| Crystal | Symmetry | Case | Theory | Remark | Result |
|---|---|---|---|---|---|
| zinc zirconium fluoride ZnZrF<sub>6</sub> | #148 | - | LDA | - | theoretical electronic band gap 6.2 eV |
| Te<sub>4</sub>Sb<sub>3</sub>AsSe<sub>2</sub> | #8 | - | HSE06+D3(BJ) | - | theoretical electronic band gap 0.3 eV |
| potassium silver rhodium fluoride KAg<sub>2</sub>RhF<sub>6</sub> | #148 | - | r2SCAN | without LO-TO splitting | top zone-centre optical mode 521 cm⁻¹ |
| SrGeSe<sub>2</sub> | #8 | - | r2SCAN0 | - | theoretical lowest direct band-gap energy E<sub>dir</sub> 2.658 eV |
| ordered SrS<sub>0.25</sub>Se<sub>0.75</sub> | #123 | - | HSE03 | - | theoretical electronic band gap 2.9 eV |
| Al<sub>6</sub>As<sub>5</sub>Sb | #115 | at 1 GPa | PBEsol | - | lowest optical-branch frequency at the BZ center (negative for an imaginary mode) 52.16 cm⁻¹; mean phonon thermal conductivity κ<sub>ph</sub> at a temperature of 300 K 32.76 W m-1 K-1; basal-plane (⊥ c) lattice thermal conductivity at T = 300 K 37.42 W m-1 K-1; lattice thermal conductivity κ<sub>L</sub> along c at 300 K 23.45 W m-1 K-1; mean phonon thermal conductivity κ<sub>ph</sub> at 300 K, excluding phonon-isotope scattering 32.96 W m-1 K-1 |
| NbMoVCrC<sub>2</sub> | #99 | - | r2SCAN | - | electronic DOS in a window of about ±0.2 eV centered on the Fermi energy 0.500 states/eV per atom |
| VTe2 | P-3m1 | - | PBEsol | - | net magnetic moment μ 0.4 Bohr magnetons per atom |
| BaRu<sub>2</sub>S<sub>4</sub>O<sub>2</sub> | #5 | - | LDA | - | electronic DOS in a window of about ±0.2 eV centered on the Fermi energy 0.284 states/eV per atom |
| HfZrTiS6 | No. 156 | +1.5% uniaxial strain along [11-20] | PET-OMat-S+D3(BJ) (machine-learned potential) | without LO-TO splitting | top zone-centre optical mode 356 cm⁻¹ |
| CdZn<sub>4</sub>SeTe<sub>4</sub> | #160 | - | Stillinger-Weber (force field) | - | cell volume per atom 28 Å³/atom |
| yttrium scandium indium oxide Y<sub>2</sub>ScInO | #123 | - | HSEsol | - | electronic DOS in a window of about ±0.2 eV centered on the Fermi energy 0.598 states/eV per atom |
| LuGa<sub>3</sub>Al<sub>2</sub> intermetallic | #164 | - | HSE06 | - | theoretical electronic band gap 0.0 eV |
| WCu<sub>2</sub>Ni intermetallic | #47 | - | SOGGA | - | bulk modulus B<sub>0</sub> 227 GPa |
| Ga<sub>2</sub>AlB<sub>3</sub>N<sub>2</sub>Sb<sub>4</sub> | #8 | - | PET-MAD-S 1.6 (machine-learned potential) | - | G<sub>VRH</sub> 34.11 GPa; Young's modulus (Voigt–Reuss–Hill average) 89.79 GPa; isotropic Poisson ratio (VRH) 0.316; v<sub>L</sub> (polycrystal) 4.790 km s⁻¹; aggregate shear-wave velocity V<sub>S</sub> 2.485 km s⁻¹; Debye temperature Θ<sub>D</sub> from the average sound velocity 316.6 K |
| calcium gallium oxide Ca<sub>3</sub>Ga<sub>2</sub>O<sub>6</sub> | #139 | at 6 GPa | GW (G0W0 from r2SCAN) | - | theoretical lowest direct band-gap energy E<sub>dir</sub> 4.772 eV |
| Ba2MgF6 | I4/mmm | - | HSE06+BSE | - | lowest direct exciton binding energy 1.308 eV; n(589 nm) with excitonic effects 1.627 |
| sodium palladium hydride Na<sub>2</sub>PdH<sub>6</sub> | #225 | +1% uniaxial strain along [001] | r2SCAN+D3(BJ) | - | strain energy 0.130 meV atom⁻¹; longitudinal stress in uniaxial tension (+) or compression (−) 0.411 GPa |
| TaPt<sub>2</sub> intermetallic | #63 | - | vdW-DF-C09 | - | electronic DOS in a window of about ±0.2 eV centered on the Fermi energy 0.401 states/eV per atom |
| Zr6RhSn | Pm-3 | - | LDA | - | theoretical electronic band gap 0.0 eV |
| KNaAsH | #156 | - | r2SCAN | - | cell volume per atom 25 Å³/atom |
| magnesium zirconium fluoride MgZrF<sub>6</sub> | #12 | - | PBEsol | - | cell volume per atom 16 Å³/atom |
| rubidium mercury phosphide RbHgP | #129 | - | PBEsol | - | formation enthalpy -0.2 eV per atom |
| Y<sub>4</sub>MoAl<sub>3</sub> intermetallic | #139 | - | HSE06 | - | electronic DOS in a window of about ±0.2 eV centered on the Fermi energy 0.339 states/eV per atom |